Calculated properties

* NaRh5In4 in C2/m: PBEsol ΔEf -0.3 eV per atom
* K2Pt3Bi3 in P6_3/mcm: PBEsol ΔEf 0.0 eV per atom
* Nb2PtTe6 in C2/m: r2SCAN+D4 ΔEf -0.5 eV per atom
* Ba4As2Se in Pnma: r²SCAN ΔEf -1.6 eV per atom
* Bi2MgO6 in P42/mnm: r2SCAN+rVV10 ΔEf -1.5 eV per atom
* Mg6Ni16P7 in Fm-3m: r²SCAN ΔEf -0.5 eV per atom
* Ti16Ge8O47Se in P1, NSP calculation: HSE06 ΔEf -2.6 eV per atom
* Rb13K4CuC18O18N18 in C2: r²SCAN ΔEf -1.1 eV per atom
* TiSi6(BH4)4F24 in C2: r²SCAN ΔEf -2.0 eV per atom
* Tl2GeS2 in P-3m1: vdW-DF3-opt2 ΔEf -0.3 eV per atom
* Mn3Ta8S16 in Pmna: r2SCAN+rVV10 ΔEf -1.3 eV per atom
* KTaMoO6 in Pnma: HSE06 ΔEf -2.4 eV per atom